Calculated properties

Within r2SCAN meta-GGA, Cd2TeS (R3m) is found to have a shear modulus of 15 GPa and a Young's modulus of 41 GPa. Pd2Pt5Hg2Bi4Te2 (R-3m, rhombohedral) was studied in r2SCAN meta-GGA, where its shear modulus equals 20 GPa and its Young's modulus equals 57 GPa. Zr2IrAu3 (Amm2) was studied in r2SCAN meta-GGA, where its shear modulus equals 63 GPa and its Young's modulus equals 168 GPa. Within r2SCAN meta-GGA, Mg7Nb2O6N3 (P-3m1, trigonal) is found to have a shear modulus of 132 GPa and a Young's modulus of 318 GPa. Sr3Ga2V3O12 (Ia-3d, cubic) was studied in r2SCAN meta-GGA, where its shear modulus equals 62 GPa and its Young's modulus equals 161 GPa. Within r²SCAN+rVV10, Co2GeSe (Pmn21) is found to have a shear modulus of 73 GPa and a Young's modulus of 184 GPa. Within r2SCAN meta-GGA, CsTi2TaS6 (P63/mcm) is found to have a shear modulus of 18 GPa and a Young's modulus of 45 GPa. Within r²SCAN+U, Mn3Si2O(PO4)6 (P-31c, trigonal) is found to have a shear modulus of 57 GPa and a Young's modulus of 137 GPa. KNb13O33 (P1, triclinic) was studied in r2SCAN meta-GGA, where its shear modulus equals 60 GPa and its Young's modulus equals 160 GPa. Ni7Nb16VO48 (C2) was studied in r²SCAN+U, where its shear modulus equals 75 GPa and its Young's modulus equals 197 GPa. Within r2SCAN meta-GGA, Ba3Co4Al17 (Cmmm, orthorhombic) is found to have a shear modulus of 53 GPa and a Young's modulus of 127 GPa. Within r2SCAN meta-GGA, Ta3Sn (P4/nmm, tetragonal) is found to have a shear modulus of 56 GPa and a Young's modulus of 150 GPa. Within r2SCAN meta-GGA, NaMgAuSnO4 (P21/c, monoclinic) is found to have a shear modulus of 55 GPa and a Young's modulus of 142 GPa. Within r²SCAN+rVV10, Nb6I13F (Cc) is found to have a shear modulus of 10 GPa and a Young's modulus of 25 GPa. Cs2InAlF6 (Fm-3m, cubic) was studied in r²SCAN+rVV10, where its shear modulus equals 17 GPa and its Young's modulus equals 46 GPa. Within r2SCAN meta-GGA, TaNbSb (P4/nmm, tetragonal) is found to have a shear modulus of 32 GPa and a Young's modulus of 79 GPa.